orthorhombic NaTlSSe [I212121, no. 24] by r2SCAN meta-GGA -> E_f -0.70 eV atom⁻¹
orthorhombic Ta3Mo5 [Fmmm, no. 69] by BEEF-vdW -> E_f -0.11 eV atom⁻¹
trigonal PNSe [P32, no. 145] by TM -> E_f 0.05 eV atom⁻¹
orthorhombic Cu2CdPbS2Se2 [Fmm2, no. 42] by DFT-LDA (remark: doubtful: it includes the strain energy of another functional's geometry) -> E_f -0.31 eV atom⁻¹
orthorhombic Fr2CaTe2 [Ibam, no. 72] by DFT (PBEsol) -> E_f -1.19 eV atom⁻¹
GaAl4N2Sb3 [I-4m2] by LAK (remark: doubtful: it includes the strain energy of another functional's geometry) -> E_f -0.14 eV atom⁻¹
monoclinic La4Ga2SiGe5 [C2, no. 5] by SevenNet-0 (machine-learned potential) (remark: doubtful: it relaxed to a cell whose proportions differ from the given one's by over 8%) -> E_f -0.73 eV atom⁻¹
CuAgZnSnS4 [I-4] by PET-OMAD-S (machine-learned potential) -> E_f -0.43 eV atom⁻¹